3C-SiC in F-43m, +2% uniaxial strain along [110] by DFT-PBEsol => directionally averaged hole effective mass (harmonic mean) 0.491 mₑ, modulus of rigidity (Hill average) 184.2 GPa, Hill Young's modulus EH 427.7 GPa, E_strain 5.535 meV per atom, applied uniaxial stress (σ > 0 for tension) 8.672 GPa; vs measured: unstrained SiC (3C, F-43m): hole mass = 0.45 m_e; unstrained SiC (beta, F-43m): Young's modulus = 410 GPa (ceramic, sintered); unstrained SiC (β, ZnS type, F-43m): shear modulus = 168 GPa